Calculated properties

Task: estimate the hybrid DFT (HSE06) result for monoclinic ordered PbSnSe0.5Te1.5 (space group Cm).
Answer: computed VBM–CBM gap 0.48 eV

Q: What does optB88-vdW give for orthorhombic Co2HfSi2 (space group Fmmm)?
A: The computed VBM–CBM gap is 0.00 eV.

Q: What does DFT (r2SCAN) give for hexagonal Ru3Ir (space group P-6m2)?
A: The E_form is -0.03 eV/atom.

Q: What does DFT-PBEsol give for a free-standing 2D crystal of InGa2V3C3Ge3 (remark: doubtful: the cell and its end members may not have kept one structure)?
A: The mixing enthalpy ΔH_mix with respect to InVCGe and GaVCGe in the same 2D structure is -9.557 meV/atom.

Q: What does DFT (LDA) give for the rhombohedral ordered Hf0.5Ti0.5NiSi(11-20) surface (space group R3m) (film thickness 4.0 Å)?
A: The ionization energy is 4.22 eV.

Task: estimate the DFT-PBEsol result for rhombohedral AgCu2Al4 (space group R-3m).
Answer: V/N 14.7 Å3/atom

Task: estimate the DFT (r2SCAN) result for tungsten at the molybdenum position (W_{Mo}) (next to 12 Al) in monoclinic TiMo2Al8 (space group Cm) (substitution level 1/10).
Answer: energy of substitution 0.62 eV

Task: estimate the DFT (r2SCAN) result for the (11-20) surface of V4GeSiN2 (space group P-6m2) (5.9 Å film).
Answer: γ_surf 2.01 J m⁻²

Task: estimate the DFT (LDA) result for indium at the tin position (In_{Sn}) (12-fold site) in tetragonal Y2Sn3Sb (space group I4_1/amd) (substitution level 1/12).
Answer: density of states within about 0.4 eV of the Fermi energy 0.410 states/eV per atom

Q: What does rev-vdW-DF2 give for arsenic at the antimony position (As_{Sb}) in rhombohedral SrCdSbBr (space group R-3m) (substitution level 1/8)?
A: The energy of substitution is -0.19 eV.

Task: estimate the r2SCAN+SOC result for Au substituting for Pd in A15 V3Pd (space group Pm-3n) (1 in 8).
Answer: density of states within about 0.4 eV of the Fermi energy 1.274 states/eV per atom

Task: estimate the DFT-PBEsol result for the tetragonal CaPdNiP2(100) surface (space group I-4m2) (film thickness 6.0 Å).
Answer: density of states within about 0.2 eV of the Fermi energy 0.434 states/eV per atom